Computed values

* Ni2HfAs (P6_3/mmc, no. 194): DFT-r2SCAN G 72.7 GPa, E 192 GPa, Poisson's ratio σ 0.32, ρ 11 g cm⁻³, bulk modulus B 180 GPa, universal anisotropy factor AU 0.22
* CaMnSn (P4/nmm): DFT-r2SCAN G 34.0 GPa, E 82.6 GPa, Poisson's ratio σ 0.22, ρ 4.71 g cm⁻³, bulk modulus B 48.4 GPa, universal anisotropy factor AU 0.19
* Rh3Y2Ge5 (Ibam, no. 72): DFT-r2SCAN G 44.2 GPa, E 120 GPa, Poisson's ratio σ 0.35, ρ 7.96 g cm⁻³, bulk modulus B 133 GPa, universal anisotropy factor AU 1.0
* manganostibite (Mn7SbO12As): r²SCAN+U G 48.0 GPa, E 129 GPa, Poisson's ratio σ 0.34, ρ 5.01 g cm⁻³, bulk modulus B 135 GPa, universal anisotropy factor AU 0.31 [experiment: density = 5.14 g/cm³ (manganostibite, single crystal, X-ray density for ideal formula, X-ray diffraction)]
* ScY3O6 (R-3, no. 148): DFT-r2SCAN G 68.3 GPa, E 179 GPa, Poisson's ratio σ 0.31, ρ 4.80 g cm⁻³, bulk modulus B 155 GPa, universal anisotropy factor AU 0.28
* Ga10Ba3GeO20 (C2/m, no. 12): DFT-r2SCAN G 54.5 GPa, E 142 GPa, Poisson's ratio σ 0.31, ρ 5.51 g cm⁻³, bulk modulus B 121 GPa, universal anisotropy factor AU 0.29
* Au2InGe (Pmmn): DFT-r2SCAN G 22.2 GPa, E 61.7 GPa, Poisson's ratio σ 0.39, ρ 11.6 g cm⁻³, bulk modulus B 93.0 GPa, universal anisotropy factor AU 2.3
* Sc4Co3Rh (Pmmm): DFT-r2SCAN G 66.6 GPa, E 166 GPa, Poisson's ratio σ 0.25, ρ 6.04 g cm⁻³, bulk modulus B 110 GPa, universal anisotropy factor AU 0.06
* AuPd4Mn5 (P4/mmm, no. 123): DFT-r2SCAN G 64.4 GPa, E 167 GPa, Poisson's ratio σ 0.30, ρ 9.90 g cm⁻³, bulk modulus B 135 GPa, universal anisotropy factor AU 0.87
* CsAlN4H8 (P4/n, no. 85): r²SCAN+rVV10 G 12.0 GPa, E 30.0 GPa, Poisson's ratio σ 0.25, ρ 2.61 g cm⁻³, bulk modulus B 19.7 GPa, universal anisotropy factor AU 0.31
* Ga3ZnIr4La2 (P-4m2, no. 115): DFT-r2SCAN G 41.0 GPa, E 112 GPa, Poisson's ratio σ 0.37, ρ 11.6 g cm⁻³, bulk modulus B 143 GPa, universal anisotropy factor AU 0.19
* NiIr2 (P-3m1): DFT-r2SCAN G 180 GPa, E 453 GPa, Poisson's ratio σ 0.26, ρ 18.6 g cm⁻³, bulk modulus B 311 GPa, universal anisotropy factor AU 0.33
* MoLa2O5 (P4/m, no. 83): r²SCAN+U G 49.8 GPa, E 133 GPa, Poisson's ratio σ 0.33, ρ 6.14 g cm⁻³, bulk modulus B 130 GPa, universal anisotropy factor AU 0.17
* TiBiS2 (P2/c, no. 13): DFT-r2SCAN G 22.8 GPa, E 61.9 GPa, Poisson's ratio σ 0.36, ρ 6.05 g cm⁻³, bulk modulus B 71.7 GPa, universal anisotropy factor AU 7.1
* Gd2CBr (P6_3/mmc, no. 194): DFT-r2SCAN G 46.1 GPa, E 114 GPa, Poisson's ratio σ 0.23, ρ 7.82 g cm⁻³, bulk modulus B 71.4 GPa, universal anisotropy factor AU 0.07
* CH6F6N3P (R-3m, no. 166): r²SCAN+rVV10 G 9.1 GPa, E 24.1 GPa, Poisson's ratio σ 0.32, ρ 2.26 g cm⁻³, bulk modulus B 19.4 GPa, universal anisotropy factor AU 4.9
* LiFeSe2O8 (C2/m, no. 12): r²SCAN+U G 34.4 GPa, E 81.3 GPa, Poisson's ratio σ 0.18, ρ 3.96 g cm⁻³, bulk modulus B 30.0 GPa, universal anisotropy factor AU 2.3
* PtCoGe2 (P2_1/m, no. 11): DFT-r2SCAN G 85.2 GPa, E 219 GPa, Poisson's ratio σ 0.28, ρ 11.4 g cm⁻³, bulk modulus B 167 GPa, universal anisotropy factor AU 0.40
* ZnBaOSe (P3m1, no. 156): DFT-r2SCAN G 22.5 GPa, E 59.5 GPa, Poisson's ratio σ 0.32, ρ 5.39 g cm⁻³, bulk modulus B 55.8 GPa, universal anisotropy factor AU 1.4
* GaRuMg (Cmcm, no. 63): DFT-r2SCAN G 57.1 GPa, E 136 GPa, Poisson's ratio σ 0.20, ρ 6.88 g cm⁻³, bulk modulus B 62.8 GPa, universal anisotropy factor AU 1.7
* Zn2Au4Sr3 (C2/m, no. 12): DFT-r2SCAN G 21.6 GPa, E 57.4 GPa, Poisson's ratio σ 0.33, ρ 8.89 g cm⁻³, bulk modulus B 54.1 GPa, universal anisotropy factor AU 0.34
* Sr2Cu (C2/m): r²SCAN+rVV10 G 10.4 GPa, E 25.8 GPa, Poisson's ratio σ 0.24, ρ 3.49 g cm⁻³, bulk modulus B 15.8 GPa, universal anisotropy factor AU 0.75
* FeYF5 (C2/c, no. 15): r²SCAN+U G 33.2 GPa, E 89.0 GPa, Poisson's ratio σ 0.34, ρ 3.78 g cm⁻³, bulk modulus B 91.5 GPa, universal anisotropy factor AU 4.2
* MoW3Se2S6 (P3m1, no. 156): r²SCAN+rVV10 G 41.3 GPa, E 100 GPa, Poisson's ratio σ 0.21, ρ 7.38 g cm⁻³, bulk modulus B 40.7 GPa, universal anisotropy factor AU 5.6
* AuNiRb2O4 (Cm, no. 8): r²SCAN+U G 15.0 GPa, E 39.4 GPa, Poisson's ratio σ 0.31, ρ 4.93 g cm⁻³, bulk modulus B 23.3 GPa, universal anisotropy factor AU 6.8
* AlAu2 (Pnma, no. 62): DFT-r2SCAN G 36.7 GPa, E 101 GPa, Poisson's ratio σ 0.38, ρ 14.1 g cm⁻³, bulk modulus B 135 GPa, universal anisotropy factor AU 0.44
* vanadium antimonate (I4_1md, no. 109): DFT-r2SCAN G 111 GPa, E 284 GPa, Poisson's ratio σ 0.28, ρ 5.96 g cm⁻³, bulk modulus B 217 GPa, universal anisotropy factor AU 1.4 [experiment: VSbO4 (P42/mnm): density = 5980 kg/m³]
* InRh4Ca2Sb3 (P-4m2, no. 115): DFT-r2SCAN G 31.1 GPa, E 85.2 GPa, Poisson's ratio σ 0.37, ρ 7.68 g cm⁻³, bulk modulus B 107 GPa, universal anisotropy factor AU 0.19
* AlHf3B8 (P6/mmm, no. 191): DFT-r2SCAN G 167 GPa, E 405 GPa, Poisson's ratio σ 0.21, ρ 9.39 g cm⁻³, bulk modulus B 232 GPa, universal anisotropy factor AU 1.4
* strontium aluminate (P6_122, no. 178): DFT-r2SCAN G 46.0 GPa, E 119 GPa, Poisson's ratio σ 0.29, ρ 3.56 g cm⁻³, bulk modulus B 95.2 GPa, universal anisotropy factor AU 0.08
* SrBaOTe (P4/nmm, no. 129): r²SCAN+rVV10 G 19.8 GPa, E 51.6 GPa, Poisson's ratio σ 0.30, ρ 5.24 g cm⁻³, bulk modulus B 43.0 GPa, universal anisotropy factor AU 4.7
* CaTaN2 (R-3m): DFT-r2SCAN G 158 GPa, E 381 GPa, Poisson's ratio σ 0.20, ρ 8.61 g cm⁻³, bulk modulus B 215 GPa, universal anisotropy factor AU 0.10